We ran DFT-r2SCAN on the Si(001)–Ir$_2$Si interface, with Sn segregated at the interface and found that its interface energy per unit area is 0.04 J m-2.
When the Ge(111)–Bi interface is calculated with DFT-r2SCAN, the interface energy per unit area is 0.36 J m-2.
We ran DFT-r2SCAN on NbZn3 on ZnO(10-10) and found that its interface energy per unit area is 1.47 J m-2.
When the 4H-SiC(0001)–Ru$_2$P interface is calculated with DFT-r2SCAN, the interface energy per unit area is 1.22 J m-2.
When the ZnO(0001)–ScPd$_2$Ga interface is calculated with DFT-r2SCAN, the interface energy per unit area is -2.69 J m-2.
When the BP(001)–PtGe$_2$ interface is calculated with DFT-r2SCAN, the interface energy per unit area is 1.08 J m-2.
When the Ge(111)–YCu$_2$ interface is calculated with DFT-r2SCAN, the interface energy per unit area is -1.25 J m-2.
When RuO2 on Cd2SeTe(110) is calculated with DFT-r2SCAN, the interface energy per unit area is 0.16 J m-2.
We ran DFT-r2SCAN on the AlN(10$\bar{1}$0)–Sc$_5$Si$_3$ interface and found that its interface energy per unit area is 1.18 J m-2.
We ran DFT-r2SCAN on the Si(111)–PtSi interface, with Ca segregated at the interface and found that its interface energy per unit area is 0.36 J m-2.
We ran DFT-r2SCAN on Nb5Si3 on GaN(000-1) and found that its interface energy per unit area is 1.84 J m-2.
When the AlN(10$\bar{1}$0)–ZrGa$_2$ interface is calculated with DFT-r2SCAN, the interface energy per unit area is 2.22 J m-2.
When the β-Ga$_2$O$_3$(100)–Nb$_6$C$_5$ interface is calculated with DFT-r2SCAN, the interface energy per unit area is 0.53 J m-2.
When the ZnO(000$\bar{1}$)–Sc$_5$Sn$_3$ interface is calculated with DFT-r2SCAN, the interface energy per unit area is -5.07 J m-2.
When the InAs(001)–In interface is calculated with DFT-r2SCAN, the interface energy per unit area is 0.43 J m-2.
We ran DFT-r2SCAN on the GaN(10$\bar{1}$0)–MoNi$_3$ interface and found that its interface energy per unit area is 1.83 J m-2.
We ran DFT-r2SCAN on Cr on O-terminated diamond(001) and found that its interface energy per unit area is -2.30 J m-2.
We ran DFT-r2SCAN on the InGaAs$_2$(001)–Rh$_2$Ge interface and found that its interface energy per unit area is 0.83 J m-2.
We ran DFT-r2SCAN on the 3C-SiC(001)–NbSi$_2$ interface and found that its interface energy per unit area is 2.82 J m-2.
When the c-BN(001)–Lu$_3$Si$_5$ interface is calculated with DFT-r2SCAN, the interface energy per unit area is 2.92 J m-2.
We ran DFT-r2SCAN on ScPd2Ga on CdTe(001) and found that its interface energy per unit area is 0.31 J m-2.
When the Ga$_2$AsP(001)–Be interface is calculated with DFT-r2SCAN, the interface energy per unit area is 1.60 J m-2.
When the AlP(001)–NbGe$_2$ interface is calculated with DFT-r2SCAN, the interface energy per unit area is 1.33 J m-2.
When Re on InP(001) is calculated with DFT-r2SCAN, the interface energy per unit area is 0.86 J m-2.